First-principles data

PBE+D3(BJ) predicts that ordered WSe1.75S0.25 (Cm) (sheared by +2.25% between the [001] and [010] axes) (remark: doubtful) has an electron effective mass of 0.47 m₀.
Experiment gives HgSe (F-43m) an electron mass of 0.03 m_e (density-of-states). GLLB-SC predicts that cinnabar-type HgSe (P3221) has an electron effective mass of 0.63 m₀.
DFT-PBE gives normal spinel Ga2MgO4 an electron effective mass of 0.28 m₀.
DFT-PBEsol gives Zn3SrO4 (R-3m) an electron effective mass of 0.22 m₀.